DFT results

Compound & Space group & System & Method & Remark & Result & observed \\
\hline
monoclinic Cr$_{3}$Se$_{4}$ & - & +1% [010] uniaxial strain & MS2 & - & electronic DOS in a window of about ±0.2 eV centered on the Fermi energy 0.261 states/eV per atom; spin polarization around the Fermi energy 77.99 %; maximum site-projected spin moment 3.485 μ_B; strain-induced change in total energy 0.618 meV/atom; tension-positive uniaxial stress 1.056 GPa & unstrained Cr3Se4 (C2/m): ordered moment 4 μB (for Cr, 4.2 K, Cr I site) \\
orthorhombic CoMnCSe & Pmn2$_{1}$ & with the lattice vectors of CoMnCTe & r2SCAN & doubtful & electronic DOS in a window of about ±0.2 eV centered on the Fermi energy 0.419 states/eV per atom; spin polarization around the Fermi energy 14.68 %; maximum site-projected spin moment 2.862 μ_B & - \\
rocksalt vanadium carbide & Fm-3m & - & AM05 & - & electronic DOS in a window of about ±0.2 eV centered on the Fermi energy 0.543 states/eV per atom; average Fermi velocity 4.830 10⁵ m/s & - \\
rhombohedral MnRu$_{4}$ & R-3m & with the lattice vectors of MnFe$_{4}$ & PBEsol & - & electronic DOS in a window of about ±0.2 eV centered on the Fermi energy 0.800 states/eV per atom & - \\
hexagonal AlPN$_{2}$ & P-6m2 & with the lattice vectors of AlBN$_{2}$ & vdW-DF-cx & - & electronic DOS in a window of about ±0.2 eV centered on the Fermi energy 0.324 states/eV per atom; average Fermi velocity 6.831 10⁵ m/s & - \\
orthorhombic BaSrRu$_{2}$O$_{6}$ & Imm2 & - & LDA & - & electronic DOS in a window of about ±0.2 eV centered on the Fermi energy 0.758 states/eV per atom; spin polarization around the Fermi energy 3.14 %; maximum site-projected spin moment 0.584 μ_B & - \\
hexagonal CaCuP & P6$_{3}$/mmc & - & PBEsol & doubtful & electronic DOS in a window of about ±0.2 eV centered on the Fermi energy 0.083 states/eV per atom & - \\
monoclinic ordered W$_{0.25}$Mo$_{0.75}$N & C2/m & - & r2SCAN & - & electronic DOS in a window of about ±0.2 eV centered on the Fermi energy 0.409 states/eV per atom & - \\
hexagonal BaAlSn & P-6m2 & with the lattice vectors of BaAlGe & PBEsol & - & electronic DOS in a window of about ±0.2 eV centered on the Fermi energy 0.527 states/eV per atom; average Fermi velocity 4.639 10⁵ m/s; shear modulus (VRH average) 39.68 GPa; E$_{VRH}$ 100.8 GPa; C$_{11}$ 156.7 GPa; C$_{12}$ 79.44 GPa & - \\
Cu2In3 & C2/m & at 7.5 GPa & r2SCAN & - & electronic DOS in a window of about ±0.2 eV centered on the Fermi energy 0.312 states/eV per atom & - \\
cubic niobium nitride & Fm-3m & - & PBE & - & electronic DOS in a window of about ±0.2 eV centered on the Fermi energy 0.455 states/eV per atom; average Fermi velocity 8.644 10⁵ m/s & - \\
rhombohedral TaNbMoP$_{3}$ & R3 & +1.6% equibiaxial strain in (10-10), other strain components zero & PBEsol & - & electronic DOS in a window of about ±0.2 eV centered on the Fermi energy 0.447 states/eV per atom; strain-induced change in total energy 12.32 meV/atom; average of the two in-plane principal stresses (tension taken as positive) 8.200 GPa & - \\
NbW$_{3}$O$_{8}$ & - & two-dimensional (2D) nanosheet & RPBE & - & electronic DOS in a window of about ±0.2 eV centered on the Fermi energy 0.113 states/eV per atom & - \\
tetragonal SrFe$_{2}$PbO$_{6}$ & P4/mmm & under an applied pressure of 8 GPa & PBE & - & electronic DOS in a window of about ±0.2 eV centered on the Fermi energy 0.267 states/eV per atom; spin polarization around the Fermi energy -11.69 %; maximum site-projected spin moment 2.458 μ_B & - \\
cubic niobium & Im-3m & - & LDA & - & electronic DOS in a window of about ±0.2 eV centered on the Fermi energy 1.447 states/eV per atom; average Fermi velocity 5.839 10⁵ m/s & - \\
rhombohedral CoNi$_{2}$Cu & R3m & - & WC & - & electronic DOS in a window of about ±0.2 eV centered on the Fermi energy 1.014 states/eV per atom; average Fermi velocity 3.024 10⁵ m/s; spin polarization around the Fermi energy -64.63 %; maximum site-projected spin moment 1.601 μ_B & - \\